First-principles data

wurtzite aluminum nitride in P63mc, Ca_Al–Mg_Al center, charge +1, spin 3/2, about Cs symmetry, nucleus: N with 2 Al at 1.86 to 1.87 Å, 1 Mg at 2.11 Å and 1 Ca at 2.20 Å, with the most spin
functional: r2SCAN on HSE06 geometries
remark: a state with opposed spins is lower; the ground state is unsure
¹⁴N NQCC: 5.28 MHz
spin density integrated over the atom's Voronoi cell: 0.715 electrons

5-layer MoS2 van der Waals homostructure with an AbA/BcB/CaC/AbA/BcB stacking pattern, stacking written from the bottom layer up, anion sites capitalized
functional: optB86b-vdW
remark: not checked against measurements; this method probably binds layers somewhat too strongly
binding energy per interface between layers: 25.23 meV/Å²

tantalum diboride (TaB2) in P6/mmm, Ag_Ta center
functional: r²SCAN
Bader charge on Ag: 0.37 e
Ag site moment, m(Ag): 0 μB
relaxation volume ΔV_rel: 3.4 Å³
closest Ag-B contact: 2.38 Å
closest Ag-Ta contact: 2.94 Å

rutile stannic oxide in P42/mnm, Os_Sn center, total magnetization (μB): 0 for q = +2, 1 for q = +1, metastable minimum for q = +1
functional: HISS
remark: a lower electronic state was found; such values missed their lab check
ΔE_rel at q = +2, initial geometry q = +1: 0.94 eV
Huang–Rhys S of the final charge state +2 after a vertical transition at the geometry of charge state +1: 20
energy of the effective phonon mode at charge +2, 1D configuration coordinate for the +2/+1 transition: 40 meV
ΔE_rel at q = +1, initial geometry q = +2: 0.96 eV
Huang–Rhys S of the final charge state +1 after a vertical transition at the geometry of charge state +2: 20
energy of the effective phonon mode at charge +1, 1D configuration coordinate for the +2/+1 transition: 40 meV

aluminum arsenide (AlAs) in F-43m, Cu_i at the 30° As-core Shockley partial, Burgers vector 1/6⟨112⟩, line along ⟨110⟩, glide plane (111), core structure: glide set, with its core atoms paired along the line, one defect per 16.1 Å of line
functional: r²SCAN
remark: not checked against measurements
bulk defect level (+1/-1) above Ev: 1.80 eV

In-Ga-Zn oxide (amorphous, 10:1:1 metal atomic ratio), In atom (bonded to 6 O at 2.09 to 2.31 Å) (the lower in coupling of 2 such), non-defective cell, melt-quench realization 5
functional: r²SCAN
remark: such values missed their lab check, which had only other elements; a learned potential made the glass
¹¹⁵In NMR quadrupolar coupling parameter C_Q: -172 MHz
quadrupolar asymmetry parameter ηQ: 0.34

OH-terminated α-cristobalite SiO2(101) with 4.9 OH nm⁻² as single silanols, reaction O-GaMe2* + OH → O-GaMe(CH2)* + H2O (hydrogen abstraction by a radical; following O-H* + GaMe3 → O-GaMe2* + CH4; the grafted Ga is bonded to one O and one OH of the surface), 1.63 nm² supercell
functional: r2SCAN+rVV10
remark: not checked against measurements
energy of reaction ΔEr (reactants and products both separated): -0.76 eV
ΔE_rxn from separated reactants to products still adsorbed on the surface: -1.02 eV
desorption energy of the gas-phase product: 0.27 eV

In-Ga-Zn oxide (amorphous, 5:1:6 metal atomic ratio), In atom (bonded to 5 O; 3.60 Å from the defect) at an O vacancy (charge 0; the missing O was bonded to 3 In; nearest metals In at 1.5 Å, In at 2.2 Å, In at 2.6 Å, In at 3.5 Å and Zn at 3.5 Å)
functional: LAK on r2SCAN geometries
remark: such values missed their lab check, which had only other elements; a learned potential made the glass; includes a lasting rearrangement of the glass
¹¹⁵In NMR quadrupolar coupling parameter C_Q: -344 MHz

initial complex formed between HfI4 and HCOOH in the gas phase before protolytic cleavage to Hf(HCOO)I3 and HI, multiplicity = 1
functional: ωB97X-D3(BJ)
relative entropy at 298 K and 1 bar (vs. separated reactants): -149.1 J/(mol K)
Hirshfeld group charge Q of the atoms originating from the first reactant: -0.19 e

amorphous HfO2 surface with an initial OH density of 6.7 nm⁻², after uptake of 6.7 HCl nm⁻², reaction HCl(g) → HCl(surface, split or whole), 1.20 nm² surface cell
functional: rev-vdW-DF2//r2SCAN+rVV10
remark: not checked against measurements; a rebuilt layer, which a real surface needn't reach; one patch of a glass that a learned potential made
average reaction energy from 5.0 per nm² to this coverage: -0.58 eV

surface step CH3CH* + O* → CH3C* + OH* on the (111) face of platinum
functional: rev-vdW-DF2
remark: this method missed its lab check; the path may rise further; only an estimate, as no saddle converged
Ea relative to separately adsorbed reactants: 1.12 eV

C in Fd-3m, S on C's site next to interstitial H, charge -1, Cs symmetry, local vibrational mode: the 2nd highest of 3, a bend or wag of H across its bond to S
functional: r²SCAN
KE(defect H)/KE(mode): 0.96
angle between ⟨110⟩ and the displacement of the defect H atom: 2 degrees